Computed values

r2SCAN+rVV10 gives InAlS3 (#36) (T = 300 K) a 100 × F_cubic/F_harmonic at classical thermal displacements of 18, a % of heat-carrying phonon scattering from 4ph processes of 6 and a percent of lattice heat conduction due to interband phonon tunneling of 2.

DFT-r2SCAN gives ZnBeO2 (#122) (T = 300 K) a 100 × F_cubic/F_harmonic at classical thermal displacements of 16, a % of heat-carrying phonon scattering from 4ph processes of 4 and a percent of lattice heat conduction due to interband phonon tunneling of 1.

r2SCAN+rVV10 gives ordered InAs0.5P0.5 (#115) (T = 300 K) a 100 × F_cubic/F_harmonic at classical thermal displacements of 18, a % of heat-carrying phonon scattering from 4ph processes of 32 and a percent of lattice heat conduction due to interband phonon tunneling of 0.00.

DFT-r2SCAN predicts that SrB2S4 (#14) (T = 300 K) has a 100 × F_cubic/F_harmonic at classical thermal displacements of 15, a % of heat-carrying phonon scattering from 4ph processes of 7 and a percent of lattice heat conduction due to interband phonon tunneling of 12.

r2SCAN+rVV10 predicts that Sr2CaS3 (#71) (T = 300 K) has a 100 × F_cubic/F_harmonic at classical thermal displacements of 17, a % of heat-carrying phonon scattering from 4ph processes of 8 and a percent of lattice heat conduction due to interband phonon tunneling of 1.

r2SCAN+U gives NaVSi2O6 (#15) (T = 300 K) a 100 × F_cubic/F_harmonic at classical thermal displacements of 14, a % of heat-carrying phonon scattering from 4ph processes of 9 and a percent of lattice heat conduction due to interband phonon tunneling of 7.

r2SCAN+rVV10 predicts that In2S3 (indium sulfide) (#36) (T = 600 K) has a 100 × F_cubic/F_harmonic at classical thermal displacements of 26, a % of heat-carrying phonon scattering from 4ph processes of 16 and a percent of lattice heat conduction due to interband phonon tunneling of 11.

r2SCAN+U gives tetragonal spinel manganese orthotitanate (T = 300 K) a 100 × F_cubic/F_harmonic at classical thermal displacements of 17, a % of heat-carrying phonon scattering from 4ph processes of 5 and a percent of lattice heat conduction due to interband phonon tunneling of 10.